Calculated properties

According to vdW-DF2, a neutral oxygen interstitial defect in orthorhombic Ge2 Pb1 Sr2 in Cmmm, No. 65 (30-atom cell, from the pure elements) (remark: doubtful: it includes the strain energy of another functional's geometry) has a formation energy of -3.80 eV.
At the HSE06 hybrid DFT level, a neutral silver vacancy (site 1 of 2) in rhombohedral Ag2 Br6 Na1 Sb1 in R3, No. 146 (30-atom cell, from the pure elements) (remark: doubtful: it includes the strain energy of another functional's geometry) shows a formation energy of 1.46 eV.
According to DFT (PBEsol), a neutral copper vacancy (site 1 of 2) in tetragonal Cu3 Sb1 Te4 in I-42m, No. 121 (40-atom cell, from the pure elements) has a formation energy of 0.34 eV.
At the DFT (PBEsol) level, a neutral Ge-on-Se antisite (site 1 of 3) in La8GeSe7 in I4/mmm (32-atom cell, from the pure elements) shows a formation energy of 1.97 eV.
At the DFT (PBEsol) level, a neutral bromine vacancy in hexagonal Br1 La5 Sn3 in P63/mcm, No. 193 (36-atom cell, from the pure elements) shows a formation energy of 3.57 eV.
At the HSE06 hybrid DFT level, a neutral iridium-on-tellurium antisite defect in trigonal Ir1 La6 Te2 in P31m, No. 157 (27-atom cell, from the pure elements) (remark: doubtful: it includes the strain energy of another functional's geometry) shows a formation energy of 3.14 eV.
At the HSE06 hybrid DFT level, a neutral barium vacancy (next to 4 Ba and 4 Ca) in cubic Ba3 Ca1 in Fm-3m, No. 225 (32-atom cell, Ba-rich) (remark: doubtful: it includes the strain energy of another functional's geometry) shows a formation energy of 0.47 eV.
At the DFT (PBEsol) level, a neutral tin-on-copper antisite defect (site 1 of 3) in triclinic Au1 Cu1 Sn2 in P1, No. 1 (24-atom cell, from the pure elements) shows a formation energy of 0.73 eV.
According to r2SCAN meta-GGA, a neutral scandium vacancy (14-fold site) in rhombohedral In1 Pt4 Sc3 in R-3m, No. 166 (32-atom cell, from the pure elements) has a formation energy of 3.45 eV.
According to DFT-LDA, a neutral hafnium-on-palladium antisite defect (next to 1 Ag, 5 Hf and 4 Pd) in tetragonal Ag1 Hf2 Pd3 in P4mm, No. 99 (24-atom cell, from the pure elements) (remark: doubtful: it includes the strain energy of another functional's geometry) has a formation energy of 2.14 eV.
According to HSE06 hybrid DFT, a neutral iron-on-nickel antisite defect in hexagonal Co3 Fe1 Ni3 in P63/m, No. 176 (28-atom cell, from the pure elements) (remark: doubtful: it includes the strain energy of another functional's geometry) has a formation energy of 0.28 eV.
At the MS0 level, a neutral scandium-on-iridium antisite defect in cubic Bi1 Ir1 Sc1 in F-43m, No. 216 (24-atom cell, from the pure elements) (remark: doubtful: it includes the strain energy of another functional's geometry) shows a formation energy of 2.39 eV.
At the r2SCAN meta-GGA level, a neutral Zr vacancy in ZrVRh6 in P4/mmm (32-atom cell, from the pure elements) shows a formation energy of 5.36 eV.
According to r2SCAN meta-GGA, a neutral oxygen vacancy (3-fold site) in rhombohedral Bi2 Mn1 O6 Zn1 in R3, No. 146 (30-atom cell, from the pure elements) has a formation energy of 3.63 eV.
According to HSE06 hybrid DFT, a neutral magnesium vacancy (10-fold site) in monoclinic Co2 La4 Mg3 in P2/m, No. 10 (36-atom cell, from the pure elements) (remark: doubtful: it includes the strain energy of another functional's geometry) has a formation energy of 1.19 eV.
At the MACE-MPA-0 (machine-learned potential) level, a neutral oxygen vacancy (site 4 of 4) in monoclinic Hf1 O6 Pb2 Ti1 in Cm, No. 8 (30-atom cell, from the pure elements) shows a formation energy of 5.13 eV.
According to PET-OMAD-S (machine-learned potential), a neutral Se vacancy (next to 1 Cd and 3 Mg) in Mg2Cd4S3Se3 in P3m1 (48-atom cell, from the pure elements) has a formation energy of 3.23 eV.
At the DFT (PBEsol) level, a neutral iridium vacancy in orthorhombic Bi1 Ca5 Ir2 in Fmmm, No. 69 (32-atom cell, from the pure elements) shows a formation energy of 0.78 eV.
At the r2SCAN+SOC level, a neutral carbon interstitial defect in monoclinic Ti3 W5 in C2/m, No. 12 (24-atom cell, Ti-rich) (remark: doubtful: it includes the strain energy of another functional's geometry) shows a formation energy of -1.06 eV.
At the AM05 level, a neutral zirconium-on-palladium antisite defect in tetragonal In5 Pd1 Zr1 in P4/mmm, No. 123 (28-atom cell, from the pure elements) (remark: doubtful: it includes the strain energy of another functional's geometry) shows a formation energy of 1.48 eV.
According to r2SCAN+D3(BJ), a neutral Sb vacancy in Cs2SnSb2 in C2/c (30-atom cell, from the pure elements) (remark: doubtful: it includes the strain energy of another functional's geometry) has a formation energy of 1.25 eV.
At the r2SCAN meta-GGA level, the neutral oxygen self-interstitial in cubic Cu6 O8 Sn1 in Fm-3m, No. 225 (30-atom cell, from the pure elements) shows a formation energy of 0.68 eV.
At the HSE06+D3(BJ) level, a neutral selenium vacancy (site 2 of 3) in triclinic S5 Se3 Sn3 Ti1 in P1, No. 1 (24-atom cell, from the pure elements) (remark: doubtful: it includes the strain energy of another functional's geometry) shows a formation energy of 1.84 eV.
According to r2SCAN meta-GGA, a neutral zinc vacancy (next to 8 Rh, 1 Sb and 5 Zn) in tetragonal Rh4 Sb1 Zn3 in I4/mmm, No. 139 (32-atom cell, from the pure elements) has a formation energy of 2.12 eV.
At the DFT (PBEsol) level, a neutral H interstitial in MgCd2ZnSe4 in Pm (32-atom cell, from the pure elements) shows a formation energy of 1.66 eV.
According to r2SCAN+rVV10, a neutral aluminum vacancy (site 3 of 3) in monoclinic Al3 As8 Ga2 In3 in Cm, No. 8 (48-atom cell, from the pure elements) (remark: doubtful: it includes the strain energy of another functional's geometry) has a formation energy of 3.65 eV.
According to PET-OMat-S (machine-learned potential), a neutral nitrogen-on-lithium antisite defect (next to 4 Li, 4 N and 2 V) in alpha-lithium nitridovanadate (48-atom cell, from the pure elements) has a formation energy of 3.06 eV.
According to r2SCAN+SOC, a neutral indium vacancy (site 1 of 2) in tetragonal In3 Pd1 Pt12 in P4/mmm, No. 123 (32-atom cell, from the pure elements) (remark: doubtful: it includes the strain energy of another functional's geometry) has a formation energy of 2.82 eV.
According to HSE06 hybrid DFT, a neutral hydrogen vacancy in trigonal Bi1 Ga1 H1 Rb1 in P3m1, No. 156 (36-atom cell, from the pure elements) (remark: doubtful: it includes the strain energy of another functional's geometry) has a formation energy of 0.79 eV.
According to OFR2, a neutral oxygen vacancy (site 3 of 5) in orthorhombic O12 Pb3 Sr1 Ti4 in Amm2, No. 38 (40-atom cell, from the pure elements) (remark: doubtful: it includes the strain energy of another functional's geometry) has a formation energy of 5.32 eV.
At the DFT (PBEsol) level, a neutral sulfur vacancy (site 3 of 4) in orthorhombic Hg1 S3 Zn2 in Pmm2, No. 25 (48-atom cell, from the pure elements) shows a formation energy of 1.87 eV.
According to SCAN+rVV10, a neutral S vacancy in Yb2CdS4 in I41/amd (28-atom cell, from the pure elements) (remark: doubtful: it includes the strain energy of another functional's geometry) has a formation energy of 5.77 eV.